Computed values

Crystal & Space group & Case & Method & Calculated energy band gap [eV] \\
\hline
HfTeSe & C2/m & +1.5% equibiaxial strain in (100), other strain components zero & r²SCAN & 0.3 \\
Mg$_{4}$Bi$_{2}$AsPO$_{12}$ & Amm2 & pressure: 6 GPa & GGA-PBEsol & 3.7 \\